First-principles data

Ga2TeS (R-3m) by DFT-PBEsol -> bulk modulus 65 GPa